Computed values

[r2SCAN on r2SCAN+rVV10 geometries] H-terminated Si₀.₅Ge₀.₅(100)-(2×1) (one H per dimer atom), Mo atom (in ClMoO2; bonded to 2 O and Cl, and to Si of the surface) of the adsorbed product of the step Si-H* + MoO2Cl2 → Si-MoO2Cl* + HCl, surface coverage 0.82 nm⁻² (remark: one random arrangement of the alloy; the product may have lower forms): net Bader charge of the molybdenum atom in the ground state = 2.00 e
[r2SCAN on r2SCAN+rVV10 geometries] Mo(110) (clean surface), surface Mo atom (bonded to 10 Mo, and to C and O of the adsorbate; 0.1 Å above the adsorbate-free surface's top heavy atom; one of 6 alike) beside the adsorbed product of the step W(CO)5* → W(CO)4* + CO* (earlier: W(CO)6 dissociates at its bond to CO), surface coverage 0.89 nm⁻² (remark: the product may have lower forms): net Bader charge of the molybdenum atom in the ground state = 0.22 e, Bader atomic charge q(Mo) in the core-hole final state, hole charge counted = -0.22 e, peak-to-peak variation of the initial-state molybdenum 3d5/2 shift among like atoms = 0.48 eV
[DFT-r2SCAN] Mo atom occupying an Hf site in amorphous Hf₄₁Si₁₁N₄₈, mean of the per-site values (remark: a learned potential made the glass): Bader charge of Mo = 1.02 e, volume assigned to molybdenum by Bader partitioning of the charge density = 15.6 Å3, atomic magnetic moment of Mo = 0.4 Bohr magnetons, distance between Mo and the closest atom = 2.10 Å
[DFT-r2SCAN] extra Mo atom in methyl-doped organosilicate glass (SiCOH) at one CH3 to three Si, charge state 0, ground-state site in each structural model, averaged over models (remark: the glass is a bond-switching model): Bader charge of Mo = 0.99 e, total magnetization = 4 Bohr magnetons